Simulation summary

compound  space group  system  method  remark  result
BaBiO3  P-1  Sn substituting for Bi (site 2 of 2), 1 in 6  GGA-PBEsol  -  density of states N(E) averaged over approximately E$_{F}$ ± 0.4 eV 0.121 states/eV per atom
orthorhombic CuAsSe  Pnma, orthorhombic  (100) face, 5.8 Å film  r2SCAN meta-GGA  -  density of states N(E) averaged over approximately E$_{F}$ ± 0.2 eV 0.092 states/eV per atom
Au3In4  I-43d  neutral In-on-Au antisite, 28-atom cell, Au-rich  r2SCAN meta-GGA  -  formation energy E$_{f}$ 1.18 eV
tetragonal MgHg$_{2}$Zn$_{2}$Se$_{5}$  I$\bar{4}$m2, tetragonal  (100) face, 8.3 Å film  HISS  -  IP 6.35 eV
Ti3Ag  P4/nmm  (100) surface, 4.3 Å film  HSE06 hybrid DFT  doubtful: the cell's symmetry or starting geometry may have kept it from a lower structure  density of states N(E) averaged over approximately E$_{F}$ ± 0.2 eV 0.673 states/eV per atom
tetragonal Sc$_{2}$AgSi$_{2}$  P4/mbm, tetragonal  Er$_{Sc}$ center, 1 in 12  GGA-PBEsol  -  a-axis length 6.606 Å; c-axis lattice parameter 4.010 Å; ⟨d⟩ from the doped site to its 15 NNs 3.131 Å; relative variation of the volume per atom 1.169 %
B20 nickel monosilicide  P2$_{1}$3, cubic  Rh$_{Si}$ center, 1 in 16  HSE06 hybrid DFT  -  substitutional energy -2.32 eV
triclinic Sr$_{2}$Ni$_{3}$Pd$_{3}$Sn  P1, triclinic  -  r2SCAN+rVV10  -  density of states N(E) averaged over approximately E$_{F}$ ± 0.4 eV 0.679 states/eV per atom; ΔE$_{mix}$ vs. C2/m Sr$_{2}$Pd$_{6}$Sn and C2/m Sr$_{2}$Ni$_{6}$Sn 15.67 meV atom⁻¹